DFT-PBE predicts that Al4As3PO16 [I-4] (-3% uniaxial strain along [001]) has a me* of 0.65 m0.